Calculated properties

Formula; Space group; Case; Theory; Result
In2AlTe4(101) surface; No. 121; film thickness 11.3 Å; PBEsol; calculated band gap 0.0 eV
Ba3Sc2TaO9; P-3m1; neutral Ba-on-Sc antisite, 30-atom cell; r2SCAN; "mean outward shift of the defect site's first shell of neighbours 0.257 Å; largest shift of a host atom 0.813 Å"